Within GGA-PBEsol, SrZrO3 in the perovskite structure with 1 H_i and 1 Zr-site In per 8 f.u. (most favorable arrangement found, cell and ions relaxed, space group P1, pseudo-cubic axes with a ≤ b ≤ c, monodomain fixed-strain response at 0 K) (remark: the same calculation in r2SCAN+rVV10 missed its lab check; the cell is polar, so this may be a frozen ferroelectric's response) is found to have a directionally averaged static relative permittivity εr of 33.2, a zero-frequency relative permittivity along a of 28.8, a static permittivity in the b direction of 30.8 and a static εr along c of 40.0. Within r²SCAN, a regular Al-O bond in the near-interface region of Al2O3 on the cation-terminated (001) surface of In0.5Ga0.5As (1.3 Å into the amorphous Al2O3 from interface 1, the upper cation-terminated (001) face of In0.5Ga0.5As against Al2O3, total charge 0, reaction: among the atoms of Al-O + HCl, a step that breaks In-Cl, O-Al, Al-O and O-H and forms As-In, O-H, Al-O and Al-Cl) (remark: one path at one site in one model; an end point may not be fully relaxed; the path dips below its end; not checked against measurements) is found to have an energy of the final state relative to the initial state of 1.61 eV. An O atom (bonded to 1 In and 2 Ga at 1.84 to 2.18 Å) in a-In–Ga–Zn–O with cation ratio In:Ga:Zn = 1:3:2 (quenched sample no. 6, free of defects) was studied in LAK on r2SCAN geometries (remark: such values missed their lab check; a learned potential made the glass), where its C_Q(¹⁷O) equals -3.47 MHz. Within r²SCAN, an O atom (bonded to 1 In, 2 Ga and 1 Zn; 3.36 Å from the defect) at an O vacancy holding one H (charge -1; as H on metal; the missing O was bonded to 1 In, 1 Ga and 1 Zn; nearest metals In at 1.8 Å, Zn at 2.1 Å, Ga at 2.3 Å, In at 3.2 Å and In at 3.3 Å) in amorphous In-Ga-Zn oxide (In:Ga:Zn = 2:3:1) (remark: such values missed their lab check; a learned potential made the glass; it may ionize in a larger cell; metals trap two of the electrons, and in HSE06 such forms are almost never as stable as charge +1; includes a lasting rearrangement of the glass; the sign means little, as η is near 1) is found to have a C_Q(¹⁷O) of 2.97 MHz and an electric field gradient asymmetry parameter of 0.98. Within harmonic transition-state theory on optB88-vdW//rev-vdW-DF2, the transfer of one hydrogen atom from NH3* to the surface, leaving NH2*, on Ir(211) initially covered with 1.6 EtCp groups/nm² (1.82 nm² surface supercell) (remark: the same calculation in rev-vdW-DF2 missed its lab check on clean surfaces' barriers; any barrier to entering the layer is left out) is found to have a decadic logarithm of the reactive sticking coefficient at 300 °C in the absence of blocking by the layer of -0.2. Within rev-vdW-DF2, SiH3CH3 on Co/Si-terminated CoSi(100) with preadsorbed acac (2.6 nm⁻²) (1.56 nm² cell, acac: acetylacetonate) (remark: this method missed its lab check on clean surfaces) is found to have an adsorption energy E_ads (negative = bound) of -0.35 eV. The reaction N-InMe2* + N2H4 → N-InMe(NHNH2)* + CH4 (co-reactant's ligand exchange; following N-H* + InMe3 → N-InMe2* + CH4; the grafted In is bonded to one N and two NH2 of the surface) on β-Si3N4(0001) functionalized with 6.0 NH2 and 6.0 NH per square nanometer (1.50 nm² surface cell) was studied in RPBE//r2SCAN+rVV10 (remark: r2SCAN+rVV10 missed its lab check on barriers), where its ΔETS (vs. separated reactants) equals 1.30 eV and its Ea,rev (from adsorbed products) equals 1.67 eV. substitutional C on an O site with added F near the amorphous SiO2/amorphous InGaZnO4 interface (in the amorphous InGaZnO4, 5.4 Å away from interface 1) was studied in HSE06 (remark: one site in one model; includes a wider rearrangement of the stack; a lower state of another sort isn't counted; an unsure charge correction; not checked against measurements), where its Eb(F) referenced to F interstitial 5.1 Å inside a-InGaZnO4, bound > 0, EF = EV of a-InGaZnO4 equals 2.75 eV and its binding energy (positive if bound) relative to interstitial F 5.1 Å into the amorphous InGaZnO4, Fermi level at mid-gap of amorphous InGaZnO4 equals 2.75 eV. Within harmonic transition-state theory on optB88-vdW//rev-vdW-DF2, the reaction AlH3(N(CH3)3)* → AlH2(N(CH3)3)* + H* on Al-terminated Al3Ti(110) precovered with 6.4 I per nm² (1.4 nm² surface supercell) (remark: the same calculation in rev-vdW-DF2 missed its lab check on clean surfaces' barriers; an adsorbed state may be short-lived; the layer has a lower arrangement that the search missed; may be too fast, as any rise to the separated fragments isn't counted) is found to have a log10 of the forward rate coefficient in s⁻¹ at 200 °C of 11.7, a log10 of the forward rate coefficient in s⁻¹ at 300 °C of 12.0 and a log10 of the forward rate coefficient in s⁻¹ at 400 °C of 12.2. Within HSE06, a substitutional W impurity at the Zn site in MgZn3Se4 (space group P-43m, #215) (ordered compound, μi set to the pure elements) (remark: a hybrid suits this metal reservoir poorly; not checked against measurements) is found to have a defect formation enthalpy with the Fermi energy at midgap of 4.16 eV, an equilibrium charge state for a mid-gap Fermi level of 1 e, a defect formation energy at the valence band maximum (q = +2) of 1.59 eV, a defect formation energy at the valence band maximum (q = +1) of 2.84 eV and a defect formation energy at the valence band maximum (q = 0) of 4.74 eV. Within LAK with a full core hole on r2SCAN geometries, an O atom (neighbours Ga at 1.96 Å (which has 6 O), Ga at 1.98 Å (5 O), In at 2.18 Å (6 O), In at 2.26 Å (5 O)) in amorphous In-Ga oxide (In:Ga = 1:2) (defect-free, quenched sample 1, 1 eV broadening, energy scale calibrated to ZnO's measured peak) (remark: such values missed their lab check; a learned potential made the glass) is found to have an O K-edge absorption threshold (taken at a cross-section of 0.25 Mb) of 532.44 eV, an intensity-weighted mean energy of the O K-edge absorption (528–548 eV) of 538.81 eV, an oxygen K-edge absorption peak energy (1st of 3 peaks) of 533.9 eV, an energy position of oxygen K-edge XANES peak 2 of 3 of 535.6 eV and an E_peak (O K-edge absorption, peak 3 of 3) of 540.2 eV. Within r2SCAN with semicore states, a Zn atom (bonded to 4 O at 1.91 to 2.07 Å) in amorphous Ga-Zn mixed oxide with a molar Ga-to-Zn ratio of 2:1 (quenched sample no. 8, free of defects) (remark: such values missed their lab check; a learned potential made the glass) is found to have a C_Q(⁶⁷Zn) of -14.8 MHz.